perturbation theory (r²SCAN) gives WTe2 [R3m] an ε_∞ (AMSET input) of 14.3. When PdTe (P63/mmc) is measured, the formation enthalpy is -9 kcal/mol (298 K). DFT-r2SCAN predicts that PdTe [P42/mmc] has a formation enthalpy of -0.3 eV per atom. r²SCAN+U predicts that clinopyroxene-type lithium metavanadate has a mean atomic volume of 12 Å3/atom. DFT-HSE06 gives Ag2In2Te3Se [C2] a theoretical VBM–CBM gap of 0.9 eV. DFT-r2SCAN gives Y3Au4Zn2 [Amm2] a total magnetic moment per atom of 0.0 μ_B/atom. r²SCAN+rVV10 predicts that a (101)-oriented surface of Zr3In [P4/mmm] has a work function φ of 3.6 eV. DFT-r2SCAN predicts that zirconium monogermanide (ZrGe) [Pnma] has a total magnetic moment per atom of 0.0 μ_B/atom. DFT-r2SCAN gives a (001)-oriented surface of La2NiSb [Pnma] a surface energy per unit area of 0.8 J/m2. DFT-r2SCAN gives Sc3GaS [Pnma] (remark: the magnetic order is undecided) a total magnetic moment per atom of 0.0 μ_B/atom. Boltzmann equation in r²SCAN predicts that Ga2AlN3 [Imm2] has a fractional contribution of intermode tunnelling to κ_ph at T = 300 K from the phonon Boltzmann equation in r2SCAN of 0.00 %, an anisotropy factor κ_lat(max)/κ_lat(min) at T = 300 K from the BTE with the r2SCAN meta-GGA of 1.31, a κ_lat along the lowest-conductivity axis (T = 300 K, BTE, r²SCAN) of 113.78 W/(m·K), a mean phonon Γ/ω (r2SCAN, 300 K) of 0.3 % and an avg. lattice thermal conductivity (LTC) at 300 K with the r2SCAN meta-GGA of 126.73 W/(m·K). DFT-r2SCAN predicts that SrCu4As2 [R-3m] has a v_F (rms) of 5.11 10⁵ m/s, a plasma frequency for light polarized along a of 2.88 eV, a plasma frequency ω_p along b of 2.88 eV and an intraband plasma frequency for c-axis polarisation of 2.58 eV. an independent-particle absorption spectrum (r²SCAN+rVV10, shifted to HSE06's gap) predicts that Co3(C2O4)(SeO3)2 [C2/m] (gap: HSE06, wavelength: 193, thickness: 500) has a theoretical absorption onset offset E_onset − E_g of 0.07 eV, a refractive index n (λ = 193 nm) of 2.09 and a birefringence value (Δn) at λ = 193 nm of 0.404. r²SCAN+D4 predicts that titanium oxybromide (TiOBr) [Pmmn] has a maximum local magnetic moment of 0.66 μB, a spontaneous magnetization of 0.00 T and an energetic preference for ferromagnetism over the lowest-lying alternative ordering of -13 meV per magnetic atom. DFT-r2SCAN gives BiIrO4 [C2/c] a density of 10.45 g cm⁻³, a formation energy with respect to competing phases of 7 meV per atom, an atomization energy per atom of 4.50 eV per atom and a N(E_F) of 0.28 per eV per atom. r²SCAN+rVV10 predicts that GdH2Cl [R-3m] has a modulus of elasticity in shear of 26 GPa and a modulus of elasticity of 64 GPa. r²SCAN+U with independent particles and r²SCAN+U's gap, where absorption reaches 1 per μm predicts that Dy2VO5 [Pnma] (gap: own, wavelength: 589, thickness: 50) (remark: by direct transitions alone, 0.07 eV above the indirect gap) has an absorption onset (α = 1 μm⁻¹) of 1.81 eV. DFT-r2SCAN gives Ti3CN2 [C2/m] a bulk elastic modulus of 285 GPa. DFT-HSE06 gives Y3GeN2 [P6_3/mmc] a theoretical VBM–CBM gap of 0.0 eV. r²SCAN, Reuss's bound at 300 K predicts that Y3InN [Pm-3m] has a bulk modulus (Reuss bound) at 300 K calculated with r²SCAN of 88.4 GPa. Meep, on r²SCAN predicts that MgNi2Ge2 [I4/mmm] has a polarization extinction ratio (PER) of the wire grid at 248 nm of 24.3 dB and a 248 nm transmittance as a wire-grid polarizer of 45 %. DFT-r2SCAN gives the (101) surface of La2SiP [Cmcm] a work function φ of 3.0 eV. Meep, on r²SCAN gives TiSb2 [I4/mcm] a polarization extinction ratio (PER) of the wire grid at 365 nm of 43.2 dB and a 365 nm transmittance as a wire-grid polarizer of 64 %. DFT-r2SCAN predicts that Mg4GeSi [R-3m] has a bulk elastic modulus of 57 GPa. DFT-r2SCAN gives titanium silicon carbide (Ti3SiC2) [P6_3/mmc] a clean-limit London penetration depth (r2SCAN, with any spin-orbit correction) of 54 nm, a coherence length ξ of the defect-free superconductor from r2SCAN, with any correction for spin-orbit interaction of 1204 nm, a λ_ep⟨(ħω)²⟩ in r²SCAN, including any correction for spin–orbit coupling of 626 meV² and an ω_log of 29.5 meV.